DFT results

Compound  System  Functional  Remark  ¹¹⁵In C_Q [MHz]  Electric field gradient asymmetry parameter
amorphous InGaZnO4 with a low mass density of 5.53 g cm⁻³  In atom (bonded to 5 O at 2.03 to 2.15 Å), sample 5, generated by quenching, no defect introduced  r²SCAN  such values missed their lab check, which had only other elements; a learned potential made the glass  325  0.62